DFT-LDA run on MnP-type PtGe (Pnma, no. 62) finished: longest distance from Pt to its first shell of neighbours = 2.954 Å
GGA-PBEsol run on Fe2 Ni1 Pt1 (Pmmm, no. 47), +2% (001) biaxial strain finished: longest distance from Pt to its first shell of neighbours = 2.667 Å, strain normal to the (001) plane = -1.134 %
DFT-LDA run on Ag2 Cu7 Ni1 Pt2 (Pmm2, no. 25), +2% (001) biaxial strain finished: longest distance from Pt to its first shell of neighbours = 2.694 Å, strain normal to the (001) plane = -2.963 %
GGA-PBEsol run on RuCoIrPtSi8 (Pmm2), -2.4% biaxial strain in the (001) plane finished: longest distance from Pt to its first shell of neighbours = 2.520 Å
r2SCAN meta-GGA run on Ge4 Ni2 Pd1 Pt1 (Pm, no. 6), +2% (001) biaxial strain finished: longest distance from Pt to its first shell of neighbours = 2.954 Å, strain normal to the (001) plane = -2.128 %
r2SCAN meta-GGA run on Cu5 Pt1 (Cmmm, no. 65), under uniaxial strain of -2% in the [001] direction finished: longest distance from Pt to its first shell of neighbours = 2.625 Å, mean transverse strain = 0.857 %
GGA-PBEsol run on Pd3 Pt1 Ru2 Si3 (Amm2, no. 38), -1% (001) biaxial strain finished: longest distance from Pt to its first shell of neighbours = 2.915 Å, strain normal to the (001) plane = 1.469 %
GGA-PBEsol run on Pt5Al3 (Pbam), +2.4% biaxial strain in the (001) plane finished: longest distance from Pt to its first shell of neighbours = 3.354 Å, strain normal to the (001) plane = -2.732 %